An H atom (neighbours Ga at 1.61 Å (which has 3 O), Ga at 1.75 Å (4 O); nearest O at 2.67 and 2.72 Å) at an O vacancy holding one H (charge +1; as H on metal; the missing O was bonded to 1 In and 2 Ga; nearest metals Ga at 1.8 Å, Ga at 2.0 Å, In at 2.5 Å, In at 3.2 Å and Zn at 3.2 Å) in amorphous InGaZnO4 (cooled at 270 K/ps) was studied in HSE06 on r2SCAN geometries (remark: such values missed their lab check, which had only other elements; a learned potential made the glass; includes a lasting rearrangement of the glass), where its quadrupole coupling C_Q of ²H equals 0.090 MHz and its field-gradient asymmetry η equals 0.31.